Computed values

Crystal  Space group  Functional  Result
monoclinic Sn$_{4}$TeSe$_{3}$  Pm  r²SCAN+rVV10  shear modulus 18.9 GPa; Young's modulus 46.6 GPa; Poisson ratio 0.23; density 6.10 g/cm³; hydrostatic bulk modulus 27.8 GPa; universal anisotropy index 1.5
tetragonal SrAl$_{8}$  I4/mmm  r²SCAN  mean Bader charge (Sr) 1.12 e; mean Bader charge (Al) -0.14 e
Ti6NS2  C2/m  r²SCAN  electrons per atom (filled shells, Ti 3d) 2.9; band centre from the Fermi level (filled shells, Ti 3d) -1.82 eV; electrons per atom (filled shells, N 2p) 4.2; band centre from the Fermi level (filled shells, N 2p) -5.30 eV; electrons per atom (filled shells, S 3p) 4.5; band centre from the Fermi level (filled shells, S 3p) -6.29 eV
monoclinic MgSnSi$_{2}$O$_{6}$  C2/c  r²SCAN shifted to the HSE06 gap  refractive index at 589 nm (along b) 1.79; refractive index at 589 nm (at 9° from a) 1.82; refractive index at 589 nm (nearly perpendicular to the ab plane) 1.87
orthorhombic BaZnAs$_{2}$  Cmcm  r²SCAN+rVV10  interband ε2 (3 eV) 12; interband ε2 (5 eV) 9.2
tetragonal CaCePa$_{2}$O$_{8}$  I$\bar{4}$m2  r²SCAN  electron density of states mass 11 m_e; effective density of conduction states at 300 K 9.5e+20 per cm³; distance to the next conduction band 0.00 eV; hole mass 1.7 m_e; hole density of states mass 1.6 m_e; effective density of valence states at 300 K 5e+19 per cm³
tetragonal W$_{2}$CoRh  P4/mmm  r²SCAN  interband ε2 (3 eV) 25; interband ε2 (5 eV) 15
tetragonal Li$_{6}$NI$_{2}$Br  I4/m  HSE  theoretical band gap 3.5 eV
rhombohedral Ca$_{2}$Au$_{15}$Bi$_{2}$  R$\bar{3}$m  r²SCAN  quadrupole coupling size (Bi) 152 MHz; highest NQR line (Bi) 25.3 MHz
Cs2SnS3  C2/m  r²SCAN+rVV10  field gradient Vzz (Sn) -14.6 ×10²¹ V/m²; field gradient's asymmetry (Sn) 0.89
beta-C2S  -  r²SCAN  electron density of states mass 0.52 m_e; effective density of conduction states at 300 K 9.5e+18 per cm³; distance to the next conduction band 0.60 eV; hole mass 11 m_e; hole density of states mass 11 m_e; effective density of valence states at 300 K 9.2e+20 per cm³
rhombohedral PbPtF$_{6}$  R$\bar{3}$m  r²SCAN + spin-orbit coupling  valence spin splitting 0.00 meV; valence spin splitting coefficient α 0.00 eV Å; conduction spin splitting 0.00 meV; conduction spin splitting coefficient α 0.00 eV Å
trigonal SrInMoF$_{6}$  P$\bar{3}$1c  r²SCAN + spin-orbit coupling  spin magnetisation 0.21 T
monoclinic C$_{15}$H$_{8}$N$_{2}$OS  P2$_{1}$  r²SCAN+rVV10  electrons per atom (filled shells, N 2p) 3.5; band centre from the valence band top (filled shells, N 2p) -3.48 eV; electrons per atom (filled shells, S 3p) 3.8; band centre from the valence band top (filled shells, S 3p) -3.53 eV
RbYP2O7  P21/c  r²SCAN  electrons per atom (filled shells, Rb 4p) 6.0; band centre from the valence band top (filled shells, Rb 4p) -8.53 eV; electrons per atom (filled shells, Y 4d) 1.1; band centre from the valence band top (filled shells, Y 4d) -3.31 eV; electrons per atom (filled shells, P 3p) 1.1; band centre from the valence band top (filled shells, P 3p) -4.91 eV
Zr4CoCuAs2  Pm  r²SCAN  mean Bader charge (Zr) 1.45 e; mean Bader charge (Co) -1.40 e; mean Bader charge (Cu) -1.23 e; mean Bader charge (As) -1.58 e
tetragonal Ta$_{2}$WO$_{6}$  P4$_{2}$/mnm  r²SCAN+U  bulk over shear modulus 2.41; longitudinal sound speed 6.08 km/s; transverse sound speed 3.14 km/s; mean sound speed 3.52 km/s; Debye temperature 459 K; minimum lattice thermal conductivity 1.3 W/(m K)
tetragonal CeIr$_{2}$P$_{2}$  P4/nmm  r²SCAN  states at the Fermi level per eV per atom of its element (Ce 5d) 0.13; states at the Fermi level per eV per atom of its element (Ce 4f) 1.79; states at the Fermi level per eV per atom of its element (Ir 5d) 0.18; states at the Fermi level per eV per atom of its element (P 3p) 0.096
orthorhombic Ni$_{3}$Ir  Pnma  r²SCAN  electrons per atom (filled shells, Ni 3d) 8.8; band centre from the Fermi level (filled shells, Ni 3d) -2.24 eV; electrons per atom (filled shells, Ir 5d) 8.0; band centre from the Fermi level (filled shells, Ir 5d) -3.77 eV
Ca2PtZn  Amm2  r²SCAN  colour CIELAB (L*) 77; colour CIELAB (a*) -2; colour CIELAB (b*) 2; colour CIELAB (C*) 3
C18H32N8O2  P-1  r²SCAN+rVV10  distance to the next valence band 0.08 eV
triclinic Na$_{2}$CeCuCl$_{8}$  P$\bar{1}$  r²SCAN+U+rVV10  net moment 0.0 μB per atom
kyanite (Al$_{2}$SiO$_{5}$)  P$\bar{1}$  r²SCAN  elastic constant (C11) 387 GPa; elastic constant (C12) 67.2 GPa; elastic constant (C13) 112 GPa; elastic constant (C22) 394 GPa; elastic constant (C23) 107 GPa; elastic constant (C33) 377 GPa
In2GeSe4  C2/m  GW (G0W0 from HSE06)  theoretical least direct gap 1.10 eV; quasiparticle weight at valence top 0.78; quasiparticle weight at conduction bottom 0.79; theoretical band gap with spin-orbit coupling 0.74 eV; theoretical least direct gap with spin-orbit coupling 1.09 eV
hexagonal Ca$_{2}$ZnSn$_{3}$  P6$_{3}$/mmc  r²SCAN  bulk modulus 43 GPa
CaPdZnSn2  I-4m2  r²SCAN  reflectance (450 nm) 55 %; reflectance (550 nm) 46 %; reflectance (633 nm) 42 %; reflectance (650 nm) 42 %
triclinic AgAuF$_{5}$  P$\bar{1}$  HSE  sizes of the largest moments within atomic spheres (Ag) 0.56 μB
monoclinic NaCaF$_{4}$  C2/m  r²SCAN shifted to the HSE06 gap  theoretical onset above band gap 0.10 eV; onset of direct absorption at 10 per μm 2.74 eV; direct absorption at 589 nm 0.00 per μm; efficiency of an ideal solar cell 0.5 μm thick by direct absorption 8.5 %
rhombohedral Ca$_{3}$SnI$_{8}$  R$\bar{3}$m  r²SCAN+rVV10  electron density of states mass 0.56 m_e; effective density of conduction states at 300 K 1.1e+19 per cm³; distance to the next conduction band 0.63 eV; hole mass 2.2 m_e; hole density of states mass 5.1 m_e; effective density of valence states at 300 K 2.9e+20 per cm³
orthorhombic BaEuMgSb$_{2}$  Cmc2$_{1}$  r²SCAN+rVV10  bulk over shear modulus 1.53; longitudinal sound speed 3.51 km/s; transverse sound speed 2.07 km/s; mean sound speed 2.30 km/s; Debye temperature 211 K; minimum lattice thermal conductivity 0.41 W/(m K)
orthorhombic Sr$_{3}$In$_{8}$Sn$_{3}$  Immm  r²SCAN  mean Bader charge (Sr) 1.38 e; mean Bader charge (In) -0.36 e; mean Bader charge (Sn) -0.41 e
Cs2SnBr4Cl2  C2/m  r²SCAN+rVV10  nearest neighbours (Sn–Cl) 2.47 Å; nearest neighbours (Sn–Br) 2.61 Å; nearest neighbours (Cs–Br) 3.69 Å